Computed values

HISS run on zinc-blende SiGe (space group F-43m), vacancy of Ge next to interstitial O, an ordered alloy, net spin 1 μB at charge -1 and 0 μB at charge -2 (remark: the same atoms are lower as another defect) finished: ΔQ in the one-dimensional configuration coordinate diagram (-1/-2) = 2.41 amu^½ Å, ΔR_max between charge states -1 and -2 = 0.14 Å
r2SCAN on r2SCAN+rVV10 geometries run on hydroxylated (-111) surface of monoclinic HfO2 with 2.3 terminal and 2.3 bridging OH groups per nm², C atom (in a molecule with no bond to the surface; bonded to 2 H and 2 C; one of 2 alike) of intact adsorbed Ru(EtCp)2, at a coverage of 0.76/nm² finished: ground-state Bader charge of C = 0.11 e, Bader atomic charge q(C) in the core-hole final state, hole charge counted = -1.07 e, extra electrons in the adsorbate's Bader volumes with the core hole relative to the ground state (overestimate of charge transfer) = 0.07, spread of the C 1s initial-state shifts across like atoms (highest minus lowest) = 0.07 eV
r2SCAN ΔSCF on r2SCAN+rVV10 geometries run on pristine In0.5Ga0.5As (110) facet, surface In atom (bonded to 3 As, and to 2 F of the adsorbate; 2.4 Å below the adsorbate-free surface's top heavy atom) beside reacted ClF3 (split into Cl (on As and In), F (on Ga), F (on In) and F (on Ga and In)), at a coverage of 0.69/nm² (remark: its lab check passed, but had no case like this; the alloy is an ordered stand-in; its calibration, in a metal, may not carry over; other products may be lower) finished: E_B(In 3d5/2) (adsorbate-free surface E_vac = 0, calibrated to one experimental line) = 449.23 eV
optB86b-vdW run on bilayer of WSSe (Se-W-S from the bottom) on WSSe (S-W-Se from the bottom) sliding from AbA BcB to AbA CaC stacking, ε_xx = ε_yy = +4%, atomic planes listed from the bottom, A/B/C for anions and a/b/c for cations (remark: not checked against measurements) finished: in-plane lattice parameter a constrained to the monolayer value with the stated strain applied = 3.361 Å, change in the electrostatic potential discontinuity, top-side minus bottom-side vacuum = 106.1 mV, switchable 2D polarisation (half the magnitude of the change in vertical dipole per unit area) = 0.470 pC/m, 2D elastic coefficient C11 for an individual layer = 102.6 N/m, 2D elastic coefficient C12 for an individual layer = 20.8 N/m
LAK on r2SCAN geometries run on cubic ZnS (F-43m) containing 4.0×10²⁰ cm⁻³ substitutional Cl on S sites (1.56% site fraction), neutral dopants in a periodic supercell, undoped r2SCAN lattice parameters, without SOC (remark: the same calculation in HSE06 missed its lab check) finished: computed dopant-induced band-gap change ΔE_g between host-derived band edges = -0.036 eV
DD-PBE0 on HSE06 geometries run on monoclinic Ga2O3, Bi substitutional on Ga (Bi_Ga), charge +1, spin 1/2, on the Ga site with 6 O at a mean 2.00 Å, about Cs symmetry, nucleus: O with 2 Ga at 1.86 to 1.97 Å and 1 Bi at 2.14 Å, 2.14 Å from the atom with the most spin, mean of 2 alike finished: ¹⁷O isotropic hyperfine coupling constant = -68.0 MHz, electron–nuclear dipolar coupling constant T for ¹⁷O (A∥ = A_iso + 2T) = -27.3 MHz, e²qQ/h for ¹⁷O = 5.43 MHz, site spin magnetisation (Voronoi-cell integration) = 0.157 electrons
r2SCAN run on substitutional carbon (C_O) with additional hydrogen near the a-Al2O3/a-InGaZnO4 heterointerface, z = 2.8 Å into amorphous InGaZnO4, with z = 0 at interface 1 (remark: one site in one model; includes a wider rearrangement of the stack; an unsure charge correction; the passivant doesn't stay bonded at the defect; its depth differs with its charge; not checked against measurements) finished: hydrogen binding energy (positive when bound, relative to the free atom) for E_F at the top of the valence band of amorphous InGaZnO4 = 4.36 eV, E_bind of H (isolated-atom reference, positive = stable against loss of the atom), E_F at mid-gap of amorphous InGaZnO4 = 3.61 eV, E_bind of H (isolated-atom reference, positive = stable against loss of the atom), E_F at the amorphous InGaZnO4 CBM = 2.85 eV
r2SCAN+rVV10 run on SiMe3(NMe2) adsorbed on bare tetragonal SrTiO3(001), TiO2-ended, coverage 0.83 per nm², intact (remark: the real surface's reconstruction is left out; at best metastable, as a reacted form is lower in r2SCAN+rVV10) finished: sum of the net atomic Bader charges over the adsorbate = 0.07 e, shift in the local vacuum level above the surface upon adsorption = -0.60 eV